Computed values

[r2SCAN meta-GGA] Ba2Nb5O9 (P4/mmm, tetragonal), Lu_Ba, 1/4 substitution: substitution energy E_sub = 2.29 eV
[DFT (PBEsol)] Co5NiS8 (F-43m, cubic), Au_Ni, 1/4 substitution: substitution energy E_sub = 1.34 eV
[r2SCAN meta-GGA] In2Si2O7 (C2/m), Ag substituting for In, 1 in 6: substitution energy E_sub = 5.88 eV
[HSE06 hybrid DFT] 1T-TiSe2, Si_Se, 1/18 substitution (remark: doubtful: it includes the strain energy of another functional's geometry): substitution energy E_sub = 3.77 eV